First-principles data

NH2/NH-terminated a-Si3N4 (4.3 NH2 nm⁻², 4.3 NH nm⁻²), etch step (*N)2(*NH)SiF + HF(g) + HF(g) → (*N)2SiF2 + *NH2 + HF(g) (HF breaking the Si-N back bond (to *NH), with a second HF as the proton's relay), at the Si that starts bonded to F at 1.61, N at 1.70, N at 1.78 and N at 1.82 Å, whose 1.70 Å bond breaks, 1.16 nm² cell by RPBE//r2SCAN+rVV10 (remark: not checked against measurements; a proton is already shared or passed in the adsorbed state; one patch of a glass that a learned potential made; one site of one small amorphous model; the surface is metastable, as it has a lower form) → combined adsorption energy E_ads of both molecules in the pre-reaction complex (negative if favourable) -1.06 eV
clean diamond(001)-(2×1) surface, neutral Sn atom on C's site, 1.01 nm² cell by r2SCAN+rVV10 (remark: a structure isn't fully relaxed; includes a rearrangement of the surface; its electronic state is in doubt) → average Sn-host bond distance d_avg (surface atomic layer) 2.39 Å
single Zr adatom on monolayer MoTe2 by rev-vdW-DF2 (remark: the same calculation in r2SCAN+rVV10 missed its lab check on barriers; a closer site of lower spin may have been missed) → activation energy for adatom hopping along the easiest direction 0.470 eV
chlorinated rutile TiO2(110), with 2.6 terminal Cl and 2.6 bridging Cl per nm², O atom (bonded to H and C, and to Ti of the surface; donating an H bond to Cl) of intact adsorbed MeOH, coverage 0.87 per nm² by r2SCAN ΔSCF on r2SCAN+rVV10 geometries (remark: its lab check passed, but had no case like this) → O 1s core ionization energy (relative to the vacuum level of the surface with no adsorbate, calibrated using one experimental peak) 539.36 eV, binding energy offset of the oxygen 1s photoemission peak from the substrate's own peak 2.78 eV, initial-state term of ΔEB(O 1s) relative to the substrate line 1.06 eV, final-state contribution to the O 1s core-level shift relative to the substrate peak 1.72 eV